First-principles data

- InGaZnO$_4$ (amorphous), In atom (neighbours O at 2.06, 2.12, 2.15, 2.20 and 2.31 Å; nearest metal In at 3.27 Å; 4.99 Å from the defect) at an O vacancy (charge +1; the missing O was bonded to 1 In and 3 Zn; nearest metals Zn at 1.9 Å, Zn at 2.0 Å, In at 2.2 Å, Zn at 2.4 Å and Ga at 3.4 Å): LAK on r2SCAN geometries (remark: a learned potential made the glass; it may ionize in a larger cell; this form is never the stable one in HSE06) local s spin magnetization inside the PAW sphere 0.007 electrons, p-orbital spin population in the atom's PAW sphere 0.001 electrons, d contribution to the atomic spin moment inside the PAW sphere 0.000 electrons